antipolar Pbca HfO2 (100) slab in vacuum (6 cation layers), indices referred to a 10.0 × 5.2 × 5.0 Å cell, 1 × (2 N substituting for 3 O) per 26 Å² surface cell on each side; one-shot HSE06 on r²SCAN+rVV10 orbitals and geometries (remark: not checked against measurements); surface energy (mean of both faces, relative to the crystal and free NH3 and H2O at 0 K): 4.73 J m⁻²; relative energy (references: monoclinic P21/c bulk, free NH3 and free H2O, 0 K): 1351.8 meV per cation; bulk energy of the parent phase with respect to monoclinic P21/c bulk: 56.9 meV per cation; reaction energy per 3 O replaced by 2 N in the bare film, consuming NH3 and releasing H2O (negative if favorable): 4.556 eV; ionisation potential shift relative to the clean slab (measured from the bulk valence band maximum, averaged over the two faces): -0.30 eV